SiC (silicon carbide) (F-43m), interstitial fluorine at the 30° Shockley partial with an silicon core, Burgers vector 1/6⟨112⟩, line along ⟨110⟩, glide plane (111), core structure: glide set, with its core atoms paired along the line, one defect per 12.3 Å of line by r2SCAN => distance from F to its nearest atom (at the core, charge +1) 1.67 Å, Löwdin charge of F (at the core, charge +1) -0.41 e, distance of its best site from the core's centre (charge +1) 0.4 Å, excess Voronoi volume of its best site in the clean core (charge +1) 5.6 %
migration of copper in the plane of the coincidence interface between Rh(111) and the Ti-terminated (111) face of TiN, matched at 16:13 surface cells, rotated by 13.9°, TiN strained by -0.4% and -0.4% by r2SCAN (remark: this method missed its lab check; an idealized interface; metastable, as the host can rebuild around the defect) => activation energy including any defect formation (along [-101]) 3.25 eV, activation energy including any defect formation (along [1-21]) 3.25 eV, activation energy in the easiest direction minus the bulk's -0.19 eV, activation energy in the easiest direction minus the bulk's, plus the segregation energy -0.38 eV